gaseous AsS2⁺, singlet, rearranged, cation of: arsenic disulfide / ωB97X-D3(BJ) / zero-point vibrational energy: 0.087 eV
Sc<sub>3</sub>Rh<sub>5</sub>B<sub>2</sub> (#127), r²SCAN geometry / PBEsol + Boltzmann transport with a constant mean free path (remark: the same calculation in r2SCAN missed its lab check; so anisotropic that a polycrystal's value can lie far from the mean) / Hall carrier density at 295 K from the absolute value of the average Hall coefficient: 0.643 ×10²² cm⁻³ / Hall-effect mobility at 295 K per nm of carrier mean free path: 5.71 cm2/V·s
α-AlF<sub>3</sub>(01-12) with one extra AlF<sub>3</sub> formula unit, ligand transfer F* + AlCl(CH3)2 → CH3* + AlFCl(CH3), which hands CH3 to the added Al atom (originally bonded to 5 F; already with 2 CH3 in place of as many F), 1.92 nm² slab cell / RPBE//r2SCAN+rVV10 (remark: not checked against measurements; other bonds change too) / net reaction energy including product desorption, relative to the separated reactants: 0.20 eV / ΔE from separated reactants to adsorbed products, prior to desorption: -0.41 eV / E<sub>des</sub> of the gaseous product: 0.61 eV
the I2 stacking fault on (0001) in a random hcp Ru0.917Ta0.083 alloy, without segregation / PBEsol on r2SCAN geometries (remark: the same calculation in r2SCAN missed its lab check) / stacking fault energy (SFE): 514 mJ/m²
calcium- and silicon-codoped wurtzite AlN, with 16.7% and 16.7% of cation sites occupied, respectively, (0001) film, equibiaxial strain -1%, one SQS realization, cell contents Al<sub>32</sub>Ca<sub>8</sub>Si<sub>8</sub>N<sub>48</sub> / r2SCAN+rVV10 / cell volume divided by the number of cation sites: 21.95 Å3 / c/a axial ratio: 1.623 / average internal structural parameter u: 0.3804 / mean in-plane stress (tensile positive): -3.9 GPa
a-InGaZnO (In:Ga:Zn = 1:1:2), O atom (bonded to 2 In and 2 Zn; 3.78 Å from the defect) at an O vacancy holding two H (charge +2; as one H on metal and a hydroxyl; the missing O was bonded to 1 In and 3 Zn; nearest metals Zn at 2.0 Å, Zn at 2.0 Å, In at 2.1 Å, Zn at 2.4 Å and Zn at 3.6 Å) / r2SCAN (remark: not checked against measurements; a learned potential made the glass; without the cell's charged background, about 0.2 eV higher per unit of positive charge; with the core hole its sign may differ) / O 1s XPS binding energy shift (initial-state approximation) referenced to the mean of all O sites in the defect-free film: -0.21 eV / ΔE<sub>B</sub>(O 1s, initial state) with respect to the same site in the defect-free cell: 0.16 eV
free pair of neutral beryllium and carbon atoms, lowest-lying state found, unrestricted orbitals / scalar-relativistic r2SCAN / N↑ − N↓ at 0.05 Å separation: 0.00 / N↑ − N↓ at 0.07 Å separation: 0.00 / N↑ − N↓ at 0.1 Å separation: 0.00 / N↑ − N↓ at 0.125 Å separation: 0.00 / N↑ − N↓ at 0.15 Å separation: 0.00 / N↑ − N↓ at 0.2 Å separation: 0.00
free pair of neutral chromium and lutetium atoms, lowest-lying state found, unrestricted orbitals / scalar-relativistic r2SCAN / N↑ − N↓ at 1.3 Å separation: 1 / N↑ − N↓ at 1.4 Å separation: 1 / N↑ − N↓ at 1.5 Å separation: 3 / N↑ − N↓ at 1.6 Å separation: 3 / N↑ − N↓ at 1.8 Å separation: 3
free pair of neutral rhodium and lead atoms, lowest-lying electronic state obtained / scalar-relativistic r2SCAN / E(HOMO) at a distance of 1.5 Å: -3.85 eV / E(HOMO) at a distance of 1.6 Å: -3.99 eV / E(HOMO) at a distance of 1.8 Å: -4.20 eV / E(HOMO) at a distance of 2 Å: -4.22 eV / E(HOMO) at a distance of 2.2 Å: -3.98 eV / E(HOMO) at a distance of 2.4 Å: -4.15 eV
α-cristobalite SiO<sub>2</sub>(101) surface with a single-silanol density of 4.9 nm⁻², reaction O-H* + SiMe2(NMe2)2 → O-SiMe2(NMe2)* + HNMe2 (first ligand exchange), in-plane supercell area 1.63 nm² / r2SCAN+rVV10 (remark: not checked against measurements; the by-product is still bonded) / energy of the adsorbed products relative to the separated reactants, before desorption: -0.49 eV
Ru(tmm)(CO) adsorbed on Ru/Si-terminated CsCl-type RuSi(110), tmm: trimethylenemethane / RPBE//rev-vdW-DF2 (remark: the same calculation in rev-vdW-DF2 missed its lab check) / formation energy ΔE<sub>f</sub> with respect to solid ruthenium and gaseous CH<sub>4</sub>, H<sub>2</sub>O and H<sub>2</sub>: 6.86 eV
a-InGaZnO (In:Ga:Zn = 5:1:3), In atom (bonded to 6 O; 2.79 Å from the defect) at interstitial H (charge +1; as a hydroxyl; nearest metals Zn at 2.6 Å, In at 2.8 Å, Zn at 2.8 Å, In at 2.9 Å and Ga at 3.0 Å) / LAK on r2SCAN geometries (remark: such values missed their lab check, which had only other elements; a learned potential made the glass; includes a lasting rearrangement of the glass) / QCC C_Q for In-115: 246 MHz
gas-phase dissociation norbornadiene → C7H7 (SMILES C1=CC2C=C[C]1C2) + H, parent molecule: bicyclo[2.2.1]hepta-2,5-diene / B2GP-PLYP-D3(BJ)//ωB97X-D3(BJ) (remark: not checked against measurements) / bond dissociation energy D_0: 4.58 eV
O_i defect in amorphous In-Zn oxide, cation ratio In:Zn = 5:1, site that forms a peroxide in charge state 0, with O–In bond lengths of 2.11 and 2.17 Å for one O and 2.12 and 2.16 Å for the other, E<sub>F</sub> at the CBM, referenced to ½O<sub>2</sub> / HISS (remark: a learned potential made the glass; not checked against measurements, and a related check on crystals missed; one site in one model; includes a lasting rearrangement of the glass) / E<sub>form</sub>, charge state -2: -1.34 eV
amorphous In-Ga-Zn oxide (In:Ga:Zn = 3:2:1), O atom (bonded to 2 Ga and 1 Zn; 2.49 Å from the defect) at an O vacancy holding two H (charge 0; as two H on metals; the missing O was bonded to 2 In, 1 Ga and 1 Zn; nearest metals Zn at 1.9 Å, Ga at 2.1 Å, In at 2.5 Å, In at 3.1 Å and In at 3.6 Å) / r2SCAN (remark: not checked against measurements; a learned potential made the glass; with the core hole its sign may differ) / O 1s XPS binding energy shift (initial-state approximation) referenced to the mean of all O sites in the defect-free film: -0.04 eV / ΔE<sub>B</sub>(O 1s, initial state) with respect to the same site in the defect-free cell: -0.19 eV
a-InGaZnO (In:Ga:Zn = 10:1:1), O atom (bonded to 3 In; 3.86 Å from the defect) at an O vacancy holding one H (charge +1; as H on metal; the missing O was bonded to 3 In and 1 Zn; nearest metals In at 2.1 Å, In at 2.2 Å, Zn at 2.4 Å, In at 2.8 Å and In at 3.4 Å) / LAK on r2SCAN geometries (remark: such values missed their lab check; a learned potential made the glass; the sign means little, as η is near 1) / ¹⁷O QCC (C_Q): -4.26 MHz
N DB (two Si backbonds) + H near the Si<sub>3</sub>N<sub>4</sub>/Si(001) interface, depth in Si = 0.1 Å, relative to interface 2 / HSE06 (remark: one site in one model; a lower structure may be missing; this method missed its lab check) / binding energy (positive if bound) relative to interstitial H 4.3 Å into the amorphous Si3N4 (Fermi level at the VBM of Si): 1.45 eV / binding energy (positive if bound) relative to interstitial H 4.3 Å into the amorphous Si3N4 (Fermi level at mid-gap of Si): 1.56 eV / binding energy (positive if bound) relative to interstitial H 4.3 Å into the amorphous Si3N4 (Fermi level at the CBM of Si): 1.39 eV
bare Ir(111) surface, C atom (bonded to H and 2 C, and to Ir of the surface; C-C 1.43 to 1.48 Å, C-surface Ir 2.28 Å) of intact adsorbed CpH, at a coverage of 0.98/nm² / RPBE ΔSCF on r2SCAN+rVV10 geometries (remark: not checked against measurements) / core-level C 1s binding-energy shift (relative to C bonded to H and 2 C in gaseous CpH, 1.35 and 1.46 Å from its heavy neighbours, after adding the adsorbate-free surface's work function): -0.73 eV
SiO<sub>2</sub>/4H-SiC(1-100) stack, Si atom (bonded to 1 O at 1.66 Å and 3 C at 1.78 to 1.94 Å; 1.8 Å from the defect's centre; 0.1 Å into the 4H-SiC from the interface) at a C dangling bond (backed by three Si) (charge -1; 0.2 Å into the 4H-SiC from the interface) in a stack / HSE06 ΔSCF (remark: atoms' shifts narrowly missed their lab check; one small model of the interface; the frozen core made Si's shifts 12% too large in test molecules) / Si 2p binding energy shift with respect to the average in the interior of defect-free 4H-SiC: -0.39 eV
am-InGaZnO<sub>4</sub>, In atom (bonded to 6 O at 2.12 to 2.26 Å), quenched sample no. 3, free of defects / r2SCAN with semicore states (remark: such values missed their lab check, which had only other elements; a learned potential made the glass) / QCC C_Q for In-115: -221 MHz
shorted metal-ferroelectric-metal structure of Pca2_1 Hf<sub>0.5</sub>Zr<sub>0.5</sub>O<sub>2</sub>(001) with W(110) as top and bottom electrodes, 8 cation planes thick, ordered alloy, bcc W strained to fit the film, abrupt single-domain model, polarization counted from cubic fluorite, with 1/6 O removed for each outermost cation at its top interface, polarized away from the top interface / PBEsol on r2SCAN+rVV10 geometries (remark: the same calculation in HSE06 missed its lab check) / electron injection barrier at the electrode from which the polarization points away: 1.33 eV / electron Schottky barrier height with polarization pointing toward the interface: 1.62 eV / Φ<sub>p</sub> (P pointing away from the interface): 2.72 eV / hole Schottky barrier height with polarization pointing toward the interface: 2.43 eV
one Bi atom on free-standing monolayer 1H-WS2 with a vacancy of one W and three of its S neighbours (cut from the upper face) / rev-vdW-DF2 on r2SCAN+rVV10 geometries (remark: not checked against measurements) / top-to-bottom penetration barrier (E<sub>b</sub>) from the as-landed adsorbed state: 1.73 eV / out-of-plane diffusion barrier across the sheet from the bottom side, from the landing site: 1.66 eV
Mo(NtBu)2(NMe2)2 adsorbed on Si(100)-(2×1), with one H on each dimer atom, coverage 0.42 per nm², intact / r2SCAN+rVV10 / shortest nonbonded distance from C of the adsorbed species to H of the substrate surface: 2.81 Å
Ta<sub>2</sub>O<sub>5</sub> in non-crystalline form, reaction Ta-O + NH3 → Ta-NH2 + H-O of one molecule with one Ta-O bond, for one 2.04 Å Ta–O bond chosen for its low-energy transition state, attacked Ta coordinated by 6 O, leaving O by 2 Ta, Ta–O–Ta angle 110° / PBE0-D3(BJ) on r2SCAN+rVV10 geometries (remark: barely checked against measurements; a learned potential made the glass; other bonds change too; probably about 0.2 eV too low, to judge by coupled cluster on molecules; the search is unsure in glasses with a metal; includes the molecule's move from another atom, where it may react more easily; the attacked bond doesn't fully break) / energy barrier relative to the most stable pre-reaction complex at the bond: 0.55 eV
bond cleavage in adsorbed CH<sub>3</sub>CH<sub>2</sub>CH<sub>3</sub> yielding CH<sub>3</sub>CHCH<sub>3</sub>* + H* on the Mo/Si termination of tetragonal MoSi<sub>2</sub>(110) / optB88-vdW//rev-vdW-DF2 (remark: not checked against measurements) / ΔE<sub>r</sub> (each adsorbed species calculated separately): 0.43 eV
gas-phase reaction AlCl2(NiPr2) → AlHCl2 + iPrN=CMe2 / ωB97M(2)//PBE0-D3(BJ) (remark: not checked against measurements) / ΔH_298K for the reaction: 155.1 kJ mol⁻¹
Y3In5 (Cmcm), r2SCAN structure, axes b < a < c / PBEsol + Boltzmann transport with a constant mean free path (remark: the same calculation in r2SCAN missed its lab check; the mean Hall coefficient's sign depends on the scattering that is assumed) / weak-field ordinary Hall coefficient at 295 K with the magnetic field along the a axis: 1.26 ×10⁻¹⁰ m³/C / ordinary Hall coefficient R<sub>0</sub> at 295 K in a weak field parallel to b (negative for electron-like carriers): -0.720 ×10⁻¹⁰ m³/C / low-field ordinary Hall coefficient R<sub>H</sub> at 295 K for B ∥ c: 1.24 ×10⁻¹⁰ m³/C / directionally averaged low-field Hall coefficient R<sub>0</sub> at T = 295 K: 0.596 ×10⁻¹⁰ m³/C
zinc blende ZnO with uncompensated vacancies on 4.17% of the O sites, no applied stress or strain, modeled with a Zn<sub>48</sub>O<sub>46</sub> cell / r2SCAN (remark: not checked against measurements) / energy referenced to the wurtzite polymorph: 18.0 meV per formula unit
aqueous cleavage of the Sn-O bond of Sn(OH)3-OGa(OH)2(H2O) (a cluster model of an oxide of In, Ga, Zn or Sn, such as IGZO or ITO) by HCl, 1 M pre-complexed etchant, +3 explicit H2O, new metal-ligand bond forms first / r2SCAN-D4/SMD//B3LYP-D4 (remark: this method missed its lab check; includes the metal's uptake of water; the metal may hold too few waters; forms with a further bridge, which can be much lower, were left out) / relative free energy of the product complex (PC) at 25 °C, with the sum of the isolated reactants set to zero: -78.4 kJ mol⁻¹
Ta(CH<sub>3</sub>)(NH<sub>2</sub>)Cl<sub>2</sub>* + H* → Ta(NH<sub>2</sub>)Cl<sub>2</sub>* + CH<sub>4</sub>* on the N-terminated ε-TaN(10-11) surface / rev-vdW-DF2 (remark: this method missed its lab check; a lower path, on which other bonds change too, may exist; a much lower path may exist) / transition-state energy relative to the separately adsorbed reactants: 1.78 eV
GaN (0001) face with adsorbed fluorine (F/top-layer Ga atomic ratio = 0.75), surface Ga atom (bonded to 3 N and 2 F; 1.8 Å below the surface's top heavy atom; one of 3 alike) / PBEsol ΔSCF on r2SCAN+rVV10 geometries (remark: its lab check passed, but had no case like this; the slab has an unscreened polarization field; the slab's own field lowers the top's lines by roughly 0.2 eV against the substrate's) / gallium 2p3/2 core-electron binding energy shift (ΔCEBE) from the same level in the substrate: 0.63 eV
Ir_Ni in a-Ni<sub>50</sub>Ta<sub>50</sub>, arithmetic mean over sites / PBEsol on r2SCAN geometries (remark: not checked against measurements; a learned potential made the glass; only 2 sites gave a value) / substitutional defect formation energy (bulk Ir and bulk Ni reservoirs): -0.43 eV